First-principles data

| formula | system | theory | vibrational wavenumber of B in the frozen host (lower of two modes normal to the path) [1/cm] | B vibrational frequency (higher of two transverse modes, frozen lattice) [1/cm] |
|---|---|---|---|---|
| transition state for B penetration into the Mo(111) surface | B areal density 1.9 nm⁻², path endpoints: lowest-energy subsurface sites ≤ 2.15 Å and 2.15–4.3 Å deep | rev-vdW-DF2 | 682 | 726 |